crystal & case & theory & remark & result \\
\hline
amorphous InGaZnO4 of low density (4.75 g/cm³) & Zn atom (bonded to 3 O; to 4 O without the defect; 3.36 Å from the defect) at interstitial H (charge -1; as a hydroxyl; nearest metals Ga at 2.4 Å, Zn at 2.6 Å, In at 2.8 Å, Zn at 3.3 Å and Zn at 3.4 Å) & r2SCAN & such values missed their lab check; a learned potential made the glass; metals trap two of the electrons, and in HSE06 such forms are almost never as stable as charge +1; includes a lasting rearrangement of the glass & C_Q (e²qQ/h) of ⁶⁷Zn 48.0 MHz; EFG tensor asymmetry 0.51 \\
amorphous multicomponent oxide with In, Ga and Zn cations in a mole ratio of 1:3:6 & Zn atom (bonded to 5 O; 3.50 Å from the defect) at an O vacancy holding two H (charge 0; as two H on metals; the missing O was bonded to 1 In, 1 Ga and 2 Zn; nearest metals Ga at 1.8 Å, Zn at 1.8 Å, Zn at 2.5 Å, In at 2.9 Å and Zn at 3.5 Å) & HSE06 on r2SCAN geometries & such values missed their lab check; a learned potential made the glass; includes a lasting rearrangement of the glass & C_Q (e²qQ/h) of ⁶⁷Zn 13.7 MHz \\
amorphous multicomponent oxide with In, Ga and Zn cations in a mole ratio of 1:3:2 & Zn atom (bonded to 4 O at 1.85 to 2.04 Å), pristine, quenched model 4 & r2SCAN with semicore states & such values missed their lab check; a learned potential made the glass; the sign means little, as η is near 1 & C_Q (e²qQ/h) of ⁶⁷Zn 28.8 MHz \\
amorphous In-Zn-O with In:Zn = 1:3 & Zn atom (bonded to 3 O; to 4 O without the defect; 1.77 Å from the defect) at an O vacancy holding one H (charge -1; as H on metal; the missing O was bonded to 1 In and 3 Zn; nearest metals In at 1.4 Å, Zn at 1.8 Å, Zn at 2.1 Å, Zn at 2.7 Å and Zn at 3.3 Å) & LAK on r2SCAN geometries & such values missed their lab check; a learned potential made the glass; it may ionize in a larger cell; metals trap two of the electrons, and in HSE06 such forms are almost never as stable as charge +1; the sign means little, as η is near 1 & C_Q (e²qQ/h) of ⁶⁷Zn -15.0 MHz \\